Compound & Symmetry & Functional & Result & measured \\
\hline
mercuric oxide (HgO) & F$\bar{4}$3m & GGA-PBE & shear modulus (Hill average) 5.24 GPa; Young's modulus (Hill average) 15.39 GPa; elastic constant C11 84.66 GPa; elastic constant C12 78.55 GPa; elastic constant C44 7.53 GPa; Poisson's ratio (Hill average) 0.468 & - \\
willemite-II silicon nitride & - & GGA-PBEsol & shear modulus (Hill average) 146.3 GPa; Young's modulus (Hill average) 369.9 GPa; elastic constant C11 374.4 GPa; elastic constant C12 204.4 GPa; elastic constant C44 210.5 GPa & Si3N4 (P63/m): Young's modulus 320 GPa (ceramic, hot-pressed, 0% open porosity); Si3N4 (phase not stated): shear modulus 123 GPa (ceramic, hot-pressed) \\
In$_3$PAs$_2$ & I$\bar{4}$m2 & PET-OMAD-S (machine-learned potential) & shear modulus (Hill average) 26.80 GPa; Young's modulus (Hill average) 69.34 GPa; elastic constant C11 99.05 GPa; elastic constant C12 24.30 GPa; elastic constant C13 44.49 GPa; elastic constant C33 78.86 GPa & - \\
tin silicide (SnSi$_5$) & P3m1 & GGA-PBE & shear modulus (Hill average) 48.43 GPa; Young's modulus (Hill average) 119.3 GPa; elastic constant C11 141.1 GPa; elastic constant C12 43.06 GPa; elastic constant C13 33.88 GPa; elastic constant C33 162.3 GPa & - \\
manganese rhodium cobalt germanide (Mn$_2$RhCoGe$_2$) & P$\bar{6}$m2 & PET-OMat-S (machine-learned potential) & shear modulus (Hill average) 42.10 GPa; Young's modulus (Hill average) 114.4 GPa; elastic constant C11 249.6 GPa; elastic constant C12 157.7 GPa; elastic constant C13 73.11 GPa; elastic constant C33 168.6 GPa & - \\
gold lead germanide (AuPb$_2$Ge$_2$) & Aea2 & SevenNet-0 (machine-learned potential) & shear modulus (Hill average) 6.12 GPa; Young's modulus (Hill average) 17.62 GPa & - \\
ScAlN2 & P4/mmm & r2SCAN meta-GGA & shear modulus (Hill average) 183.8 GPa; Young's modulus (Hill average) 436.2 GPa; elastic constant C11 503.9 GPa; elastic constant C12 54.11 GPa; elastic constant C13 140.8 GPa & - \\
AuCu3-type In$_3$Sc & - & GGA-PBEsol & shear modulus (Hill average) 27.13 GPa; Young's modulus (Hill average) 71.57 GPa; elastic constant C11 103.6 GPa; elastic constant C12 46.98 GPa; elastic constant C44 26.38 GPa; Poisson's ratio (Hill average) 0.319 & - \\
lead hafnium tantalum oxide (Pb$_2$HfTaO$_6$) & Fm$\bar{3}$m & MACE-MPA-0 (machine-learned potential) & shear modulus (Hill average) 60.70 GPa; Young's modulus (Hill average) 161.5 GPa; elastic constant C11 276.5 GPa; elastic constant C12 99.04 GPa; elastic constant C44 46.89 GPa; Poisson's ratio (Hill average) 0.330 & - \\
zinc-blende gallium antimonide & - & GGA-PBEsol & shear modulus (Hill average) 30.84 GPa; Young's modulus (Hill average) 76.83 GPa; elastic constant C11 79.51 GPa; elastic constant C12 35.72 GPa; elastic constant C44 38.81 GPa; Poisson's ratio (Hill average) 0.245 & shear modulus 34 GPa (polycrystal, 298 K), Young's modulus 76 GPa (sphalerite), C11 88.42 GPa (zincblende, 298 K), C12 40.33 GPa (cubic, single crystal, 298 K), C44 43.3 GPa (zincblende, single crystal), Poisson's ratio 0.3 (sphalerite) \\
lead bromide (PbBr$_2$) & P3m1 & r2SCAN+rVV10 & shear modulus (Hill average) 7.09 GPa; Young's modulus (Hill average) 18.57 GPa; elastic constant C11 30.20 GPa; elastic constant C12 13.51 GPa; elastic constant C13 11.65 GPa & - \\
beryllium zinc selenide (Be$_3$ZnSe$_4$) & P$\bar{4}$3m & PET-OMat-S (machine-learned potential) & shear modulus (Hill average) 43.74 GPa; Young's modulus (Hill average) 108.2 GPa; elastic constant C11 110.4 GPa; elastic constant C12 47.32 GPa; elastic constant C44 54.44 GPa; Poisson's ratio (Hill average) 0.236 & - \\